- gaseous RuF(CO)4, name: tetracarbonylfluororuthenium: ωB97M-V//ωB97X-D3(BJ) (remark: not checked against measurements) vertical IP 7.88 eV, adiabatic ionisation energy 7.46 eV, EA (vertical) 1.86 eV, adiabatic electron affinity 2.49 eV, E(neutral) − E(anion) at the anion's equilibrium geometry 3.55 eV
- gaseous HfCl3(NH3), name: amminetrichlorohafnium: B2GP-PLYP-D3(BJ)//ωB97X-D3(BJ) (remark: not checked against measurements) vertical IP 6.79 eV, adiabatic ionisation energy 5.79 eV, EA (vertical) 0.74 eV, adiabatic electron affinity 1.00 eV, E(neutral) − E(anion) at the anion's equilibrium geometry 1.25 eV
- gaseous WF5(OiPr), name: pentafluoro(isopropoxo)tungsten: B2GP-PLYP-D3(BJ)//ωB97X-D3(BJ) (remark: not checked against measurements) vertical IP 12.10 eV, EA (vertical) 1.70 eV, adiabatic electron affinity 2.28 eV, E(neutral) − E(anion) at the anion's equilibrium geometry 2.80 eV
- gaseous SiH2=NH, name: silanimine: B2GP-PLYP-D3(BJ)//ωB97X-D3(BJ) vertical IP 9.90 eV, adiabatic ionisation energy 9.14 eV, adiabatic electron affinity 0.35 eV